Computed values

Compound	Symmetry	System	Theory	Remark	Result	measured
Bi2Ba3Se7	I4/mmm	-	GGA-PBEsol	-	formation energy -0.99 eV atom⁻¹	-
Os2YGe2	I4/mmm	-	GGA-PBEsol	-	mean atomic volume 17.5 Å^3/atom	-
RuCoNi2Al4	Amm2	-	OFR2	-	density of states within about 0.2 eV of the Fermi energy 0.376 states/eV per atom; spin polarization near E_F 20.88 %; largest on-site spin moment 0.659 μB	-
PdRhP	P4/nmm	using the RhPdAs cell parameters	SevenNet-l3i5 (machine-learned potential)	-	G_VRH 21.38 GPa; VRH-averaged elastic modulus E 59.99 GPa; second-order elastic constant C11 129.7 GPa; second-order elastic constant C12 88.22 GPa; second-order elastic constant C13 74.02 GPa; second-order elastic constant C33 204.2 GPa	-
Sc3InO6	Cm	-	GGA-PBEsol	-	m_e* 0.62 m_0	-
Si2CO6	C2	+1.5% biaxial strain in the (001) plane	GGA-PBEsol	-	longest center-to-vertex distance in the C coordination polyhedron 1.391 Å; strain perpendicular to the (001) plane -0.844 %	-
arsenopyrite-type iridium pernitride	-	-	GLLB-SC	-	hole effective mass (harmonic mean over directions) 0.374 m_0	-
C12H8N2Te4	P-1	ε_biax = +1% in the (001) plane	HSE06+D3(BJ)	-	mean atomic volume 12.7 Å^3/atom	-
Nb2TiPtS8	P3m1	-	optB88-vdW	-	density of states within about 0.4 eV of the Fermi energy 0.378 states/eV per atom	-
Fe2Ni9As	P4/mmm	-	GGA-PBEsol	-	density of states within about 0.4 eV of the Fermi energy 0.900 states/eV per atom; spin polarization near E_F -45.78 %; largest on-site spin moment 2.876 μB; magnetocrystalline anisotropy energy (positive for an easy axis) 0.007 meV per atom; volumetric magnetocrystalline anisotropy K_mc (positive for easy axis, negative for easy plane) 0.111 MJ/m³; orbital magnetic moment of the most magnetic element 0.053 μB	-
HgPb3Te4	P4/mmm	at 6 GPa	SCAN	doubtful	n(589 nm) 4.048	-
Ni5Al	Cmmm	-	HSE	-	density of states within about 0.2 eV of the Fermi energy 0.236 states/eV per atom; spin polarization near E_F -9.80 %; largest on-site spin moment 0.797 μB	-
cadmium cyanamide	I-42d	-	GGA-PBEsol	-	static k value 7.0	-
TlSrO3	Pm-3m	-	r²SCAN	-	density of states within about 0.2 eV of the Fermi energy 0.209 states/eV per atom; G_VRH 51.45 GPa; VRH-averaged elastic modulus E 134.7 GPa; second-order elastic constant C11 221.8 GPa; second-order elastic constant C12 65.24 GPa; second-order elastic constant C44 38.59 GPa	-
SnNi2PtSc4	R-3m	-	MACE-MPA-0 (machine-learned potential)	-	compression modulus 92 GPa	-
uranium sesquinitride	P-3m1	-	GGA-PBEsol	without LO-TO splitting	highest Γ-point phonon frequency 486 1/cm	-
FeCs3O4	I4/mmm	-	HSE	-	calculated band gap 1.00 eV	-
MoIrCo5Al	Amm2	-1% biaxial strain in the (100) plane	rSCAN	doubtful: the average over energy may be far from the value at the Fermi level itself, and can even change the other way	density of states within about 0.2 eV of the Fermi energy 1.097 states/eV per atom	-
Sn2Rh3Ca	P6/mmm	-	PET-MAD-S 1.6 (machine-learned potential)	-	lowest optical phonon frequency at Γ (imaginary shown as negative) -53.27 1/cm	-
ScP	P-6m2	-	GGA-PBEsol	-	calculated band gap 0.00 eV	ScP (Fm-3m): band gap 1.1 eV (p to d gap)
Cd2AgCu3Si2O4Te4	C2	-	r²SCAN	-	volumetric mass density 5.133 g/cc; nearest-neighbor distance averaged over all atoms 2.072 Å; unit cell dimension a 8.648 Å; lattice parameter b 9.579 Å; lattice parameter c 9.401 Å; angle β between the conventional lattice vectors a and c 106.5 deg	-
Sn3Ge6Si5	R3m	-	GGA-PBEsol	-	mean atomic volume 24.1 Å^3/atom	-
AgK2Cs3Sb2	R-3m	-3.6% biaxial strain parallel to (10-10), zero out-of-plane strain	GW (G0W0@r²SCAN)	-	calculated smallest valence-to-conduction band gap at the same k-point 2.440 eV	-
PdRhSrO6	P312	-	HSE	-	largest on-site spin moment 1.352 μB	-